Computed values

When a sheet of InSbTe3 (R3m) (3 layers) is calculated with optB88-vdW (remark: doubtful), the density of states within about 0.2 eV of the Fermi level is 0.134 states/eV per atom. When a (10-10) thin film of NbN (about 10 Å thick, with Ta for the outermost Nb) is calculated with GGA-PBEsol, the density of states within about 0.2 eV of the Fermi level is 0.458 states/eV per atom. When the (100) surface of RhIrO4 (Cmmm) (6.4 Å film) is calculated with GGA-PBE, the density of states within about 0.2 eV of the Fermi level is 0.870 states/eV per atom. When the Zr2Au (101) surface (I4/mmm, no. 139) (15.7 Å film) is calculated with GGA-PBEsol, the density of states within about 0.2 eV of the Fermi level is 0.721 states/eV per atom. We ran GGA-PBEsol on Ta2NbSi6 (C222) and found that its density of states within about 0.2 eV of the Fermi level is 0.370 states/eV per atom. We ran PBE+rVV10L on a two-dimensional (2D) nanosheet of 3R-TaS2 (R3m, no. 160) (3 layers) and found that its density of states within about 0.2 eV of the Fermi level is 0.744 states/eV per atom. We ran PBE+D3(BJ) on a two-dimensional (2D) nanosheet of ZrSeTe (P3m1, no. 156) (3 layers) and found that its density of states within about 0.2 eV of the Fermi level is 0.255 states/eV per atom. When the (10-10) face of nickeline (NiAs) (6.2 Å film) is calculated with r²SCAN, the density of states within about 0.2 eV of the Fermi level is 0.823 states/eV per atom. We ran GGA-PBEsol on the Heusler VMn2Al (110) surface (8.1 Å film) (remark: doubtful) and found that its density of states within about 0.2 eV of the Fermi level is 0.918 states/eV per atom, its spin polarisation near the Fermi level is -36.19 % and its largest spin moment on one atom is 2.414 μB. When the (110) surface of rock-salt LaSe (Fm-3m) (10.6 Å film) is calculated with rev-vdW-DF2, the density of states within about 0.2 eV of the Fermi level is 0.902 states/eV per atom. We ran GGA-PBE on the IrNiSi2 (110) surface (Pmm2, no. 25) (6.7 Å film) and found that its density of states within about 0.2 eV of the Fermi level is 0.403 states/eV per atom. We ran GGA-PBEsol on a (010) thin film of TiSi (about 8 Å thick) and found that its density of states within about 0.2 eV of the Fermi level is 0.851 states/eV per atom. We ran GGA-PBE on the GaSe (10-10) surface (P6_3/mmc, no. 194) (9.9 Å film) and found that its density of states within about 0.2 eV of the Fermi level is 0.308 states/eV per atom. When a (110) thin film of MgO (about 14 Å thick, with Ni for the outermost Mg) is calculated with GGA-PBE, the density of states within about 0.2 eV of the Fermi level is 0.199 states/eV per atom, the spin polarisation near the Fermi level is -97.04 % and the largest spin moment on one atom is 1.500 μB. When the tetragonal WSi2 (001) surface (I4/mmm, no. 139) (11.7 Å film) is calculated with DFT-LDA, the density of states within about 0.2 eV of the Fermi level is 0.494 states/eV per atom. When the Nb2C (10-10) surface (P-3m1, no. 164) (16.3 Å film) is calculated with revPBE, the density of states within about 0.2 eV of the Fermi level is 0.591 states/eV per atom.